{"formula": "CuAlTeS", "sg": "Cc", "case": "F on Te's site", "xc": "HSE06", "trap level E_t − E_v (+1/−1) [eV]": 1.48, "trap depth E_c − E_t (+1/−1) [eV]": 1.00}
{"formula": "baghdadite (ZrCa3Si2O9)", "case": "substitutional lithium on the calcium site (Li_{Ca}), 4e site (0.36, 0.08, 0.39)", "xc": "r2SCAN with HSE06 band edges", "remark": "further charges may be stable", "trap level E_t − E_v (0/−1) [eV]": 1.47, "trap depth E_c − E_t (0/−1) [eV]": 4.87}
{"formula": "Ba2MgSi2O7", "sg": "P-421m", "case": "P on Si's site", "xc": "r2SCAN with HSE06 band edges", "remark": "further charges may be stable", "trap level E_t − E_v (+1/−1) [eV]": 5.23, "trap depth E_c − E_t (+1/−1) [eV]": 1.04}
{"formula": "CsNaTe", "sg": "P4/nmm", "case": "Sr on Cs's site", "xc": "r2SCAN+rVV10 with HSE06 band edges", "trap level E_t − E_v (+1/0) [eV]": 2.84, "trap depth E_c − E_t (+1/0) [eV]": 0.06}
{"formula": "orthorhombic-I hafnia", "case": "substitutional sulfur on the oxygen site (S_{O}), multiplicity 8, Wyckoff letter c, fractional position 0.13, 0.71, 0.37", "xc": "DD-RSH-CAM", "remark": "further charges may be stable", "trap level E_t − E_v (+4/+2) [eV]": 2.15, "trap depth E_c − E_t (+4/+2) [eV]": 4.85, "trap level E_t − E_v (+2/0) [eV]": 2.72, "trap depth E_c − E_t (+2/0) [eV]": 4.28}
{"formula": "Ca(OH)Cl", "sg": "P63mc", "case": "N on O's site", "xc": "DD-RSH-CAM", "remark": "further charges may be stable", "trap level E_t − E_v (0/−1) [eV]": 5.28, "trap depth E_c − E_t (0/−1) [eV]": 3.66}
{"formula": "NASICON NaSn2P3O12", "sg": "R-3c", "case": "tin-on-sodium antisite (Sn_{Na})", "xc": "HSE06", "remark": "further charges may be stable", "trap level E_t − E_v (+3/+2) [eV]": 0.47, "trap depth E_c − E_t (+3/+2) [eV]": 4.89, "trap level E_t − E_v (+2/+1) [eV]": 0.53, "trap depth E_c − E_t (+2/+1) [eV]": 4.83}
{"formula": "ordered Cd0.8Zn0.2Se", "sg": "R3m", "case": "hydrogen interstitial (H_{i})", "xc": "r2SCAN+rVV10 with HSE06 band edges", "trap level E_t − E_v (+1/−1) [eV]": 1.26, "trap depth E_c − E_t (+1/−1) [eV]": 0.31}